Simulation summary

Within PBE+D3(BJ), a sheet of PbO (+1% uniaxial strain along a shortest lattice vector) is found to have an E_vac − E_CBM of 2.06 eV.
Within LDA, InGaAl2P4 (Cm) is found to have an atomic volume of 21.1 A^3/atom.
Within PBE+SOC, TiNbC₂ (P4/mmm, #123) (+3% biaxial strain in the (001) plane) is found to have a computed energy gap of 0.00 eV.
ordered W₀.₅Mo₀.₅O₃ (Amm2, #38) was studied in HSE06@PBE, where its computed smallest valence-to-conduction band gap at the same k-point equals 3.033 eV.
Within GGA-PBE, Ba₂LaTaO₆ (R-3, #148) (+4.5% biaxial strain in the (0001) plane) is found to have an atomic volume of 17.4 A^3/atom.
Nb6C5N (C2/m) was studied in r²SCAN, where its atomic volume equals 11.2 A^3/atom.
CaPbTi₂O₆ (I4mm, #107) was studied in PBE0, where its computed smallest valence-to-conduction band gap at the same k-point equals 4.673 eV.
HfTaC₂ (P2/m, #10) was studied in MACE-MPA-0 (machine-learned potential), where its lowest zone-centre optic mode frequency (negative when imaginary) equals 102.0 cm^-1.